DFT results

At the a collision-limit estimate on CCSD(T)//PBE0-D3(BJ) level, the gas-phase reaction LaCp3 → LaCp2 + Cp (remark: not checked against measurements; a large T1 diagnostic) shows a log₁₀ of the upper-bound high-pressure-limit rate coefficient in s⁻¹ at 200 °C of -27.1, a log₁₀ of the upper-bound high-pressure-limit rate coefficient in s⁻¹ at 300 °C of -18.8 and a log₁₀ of the upper-bound high-pressure-limit rate coefficient in s⁻¹ at 400 °C of -13.0.